Q: What does HSE06 give for a Mo-for-Si substitution (MoSi) in 3C-SiC (F-43m, #216) (3C polytype, charge +1, spin 1/2, about D2d symmetry, nucleus: Mo with 4 C at 1.98 Å, part of the defect and with the most spin)?
A: The integrated spin magnetization in the atom's Voronoi volume is 0.787 electrons, the site-projected net spin of s character (PAW sphere) is 0.005 electrons, the p-projected spin magnetization within the atom's PAW sphere is -0.004 electrons and the d-projected spin magnetization within the atom's PAW sphere is 0.698 electrons.

Q: What does PBEsol on HSE06 geometries give for a defect pair of a H interstitial defect and an Al-for-Hf substitution (H_i–Al_Hf) in HfO2 (Pca21, #29) (charge -1, spin 1/2, about C1 symmetry, nucleus: Hf with 7 O at 2.05 to 2.44 Å, with the most spin) (remark: this charge is never the stable one; the electron may be partly the host's own)?
A: The integrated spin magnetization in the atom's Voronoi volume is 0.244 electrons.

Task: estimate the r²SCAN on HSE06 geometries result for Zr on Ga's site in zinc-blende GaP (F-43m) (charge -1, spin 1, about Td symmetry, nucleus: Ga with 4 P at 2.33 to 2.37 Å, 3.91 Å from the atom with the most spin, mean of 12 alike).
Answer: integrated spin magnetization in the atom's Voronoi volume 0.024 electrons

Task: estimate the r²SCAN on HSE06 geometries result for Zn on Sn's site in rutile SnO2 (P42/mnm) (charge -1, spin 1/2, about Cs symmetry, nucleus: Sn with 6 O at 1.99 to 2.16 Å, 2.16 Å from the atom with the most spin).
Answer: integrated spin magnetization in the atom's Voronoi volume -0.007 electrons

Task: estimate the HSE06 result for a defect pair of a H interstitial defect and an Al-for-Zr substitution (H_i–Al_Zr) in monoclinic ZrO2 (charge -1, spin 1/2, about C1 symmetry, nucleus: Zr with 7 O at 2.08 to 2.25 Å, 3.31 Å from the atom with the most spin) (remark: this charge is never the stable one).
Answer: integrated spin magnetization in the atom's Voronoi volume 0.122 electrons, site-projected net spin of s character (PAW sphere) 0.009 electrons and d-projected spin magnetization within the atom's PAW sphere 0.085 electrons

Q: What does PBEsol on HSE06 geometries give for substitutional Cu (CuGe) in diamond-cubic Ge (Fd-3m, #227) (at the measured lattice, charge -1, spin 1, about C3v symmetry, nucleus: Ge with 4 Ge at 2.45 to 2.46 Å, 8.0 Å from the atom with the most spin, mean of 6 alike) (remark: the ground state is unsure; probably depends on the cell's size; sensitive to the k-mesh)?
A: The integrated spin magnetization in the atom's Voronoi volume is 0.016 electrons.

Q: What does r²SCAN on HSE06 geometries give for Ga on Si's site next to interstitial Mn in diamond cubic Si (Fd-3m) (charge +1, spin 5/2, about C3v symmetry, nucleus: Si with 4 Si at 2.34 to 2.42 Å and 1 Mn at 2.52 Å, 2.52 Å from the atom with the most spin, mean of 3 alike)?
A: The integrated spin magnetization in the atom's Voronoi volume is 0.060 electrons.

Q: What does r²SCAN on HSE06 geometries give for a defect pair of a Ti-for-Hf substitution and a F-for-O substitution (TiHf–FO) in HfZrO4 (Pc, #7) (polar orthorhombic phase, Hf and Zr in alternate (001) planes, charge +2, spin 1/2, on the O site with 1 Hf and 2 Zr at a mean 2.11 Å, about C1 symmetry, nucleus: Ti with 6 O at 1.88 to 2.11 Å and 1 F at 2.44 Å, part of the defect, 2.1 Å from the atom with the most spin)?
A: The integrated spin magnetization in the atom's Voronoi volume is -0.035 electrons.

Task: estimate the DD-PBE0 on HSE06 geometries result for Al on La's site next to Y on La's site in hexagonal La2O3 (P-3m1) (charge +1, spin 1/2, about C1 symmetry, nucleus: La with 7 O at 2.34 to 2.84 Å, 4.62 Å from the atom with the most spin) (remark: a lower, rearranged state exists).
Answer: integrated spin magnetization in the atom's Voronoi volume 0.004 electrons

Task: estimate the DD-PBE0 on HSE06 geometries result for a vanadium-for-Ga substitution in zinc-blende GaAs (F-43m, #216) (charge -1, spin 3/2, about C3v symmetry, nucleus: Ga with 4 As at 2.42 to 2.46 Å, 4.15 Å from the atom with the most spin, mean of 3 alike).
Answer: integrated spin magnetization in the atom's Voronoi volume 0.027 electrons

Q: What does HSE06 give for a defect pair of a Zn-for-Al substitution and a C-for-Al substitution (ZnAl–CAl) in alpha-Al2O3 (charge +2, spin 1, about C1 symmetry, nucleus: Zn with 5 O at 1.92 to 2.12 Å, part of the defect, 1.96 Å from the atom with the most spin)?
A: The integrated spin magnetization in the atom's Voronoi volume is 0.019 electrons, the site-projected net spin of s character (PAW sphere) is -0.004 electrons, the p-projected spin magnetization within the atom's PAW sphere is -0.004 electrons and the d-projected spin magnetization within the atom's PAW sphere is 0.026 electrons.

Task: estimate the PBEsol on HSE06 geometries result for a Nb-for-Si substitution (NbSi) in zinc-blende SiGe (an ordered alloy, charge 0, spin 1/2, about D2d symmetry, nucleus: Si with 4 Ge at 2.40 Å, 3.95 Å from the atom with the most spin, mean of 4 alike).
Answer: integrated spin magnetization in the atom's Voronoi volume -0.002 electrons